Ga2TeSe (R3m); optB86b-vdW; average volume per atom 27.5 A^3/atom